Calculated properties

In3AlP2Sb2 (P3m1); r²SCAN; lattice parameter a: 4.312 angstrom; unit-cell edge length c: 14.31 angstrom; calculated density: 4.878 g cm⁻³; average nearest-neighbour interatomic distance: 2.590 angstrom; minimum first-shell distance around In: 2.564 angstrom; longest In bond length in the first coordination shell: 2.833 angstrom
PbGe2F6 (C2/m, no. 12); vdW-DF-cx; harmonic mean of the directional hole effective masses: 1.345 m_e